Simulation summary

gaseous Nb(SiH3)F4, name: tetrafluoro(silyl)niobium
functional: ωB97M-V//ωB97X-D3(BJ)
Nb 4d component of the MO hosting the attached electron after geometry relaxation of the anion: 74 %
F 2p component of the MO hosting the attached electron after geometry relaxation of the anion: 16 %
weight of the relaxed anion's excess-electron orbital outside the span of the occupied free-atom shells: 7 %
r_rms of the extra electron's orbital in the relaxed anion: 1.4 Å

gaseous NbO(OMe), name: methoxooxoniobium
functional: ωB97M-V//ωB97X-D3(BJ)
remark: a ground state's spin is unsure
Nb 4d component of the MO hosting the attached electron after geometry relaxation of the anion: 51 %
Nb 5s component of the MO hosting the attached electron after geometry relaxation of the anion: 29 %
O 2p component of the MO hosting the attached electron after geometry relaxation of the anion: 6 %
weight of the relaxed anion's excess-electron orbital outside the span of the occupied free-atom shells: 14 %
r_rms of the extra electron's orbital in the relaxed anion: 1.9 Å

gaseous NbF5(C2H4), name: (ethylene)pentafluoroniobium
functional: ωB97M-V//ωB97X-D3(BJ)
Nb 4d component of the MO hosting the attached electron after geometry relaxation of the anion: 51 %
C 2p component of the MO hosting the attached electron after geometry relaxation of the anion: 22 %
F 2p component of the MO hosting the attached electron after geometry relaxation of the anion: 18 %
weight of the relaxed anion's excess-electron orbital outside the span of the occupied free-atom shells: 7 %
r_rms of the extra electron's orbital in the relaxed anion: 1.7 Å

gaseous NbO(NH2)2, name: diamidooxoniobium
functional: ωB97M-V//ωB97X-D3(BJ)
Nb 4d component of the MO hosting the attached electron after geometry relaxation of the anion: 56 %
Nb 5s component of the MO hosting the attached electron after geometry relaxation of the anion: 39 %
r_rms of the extra electron's orbital in the relaxed anion: 2.0 Å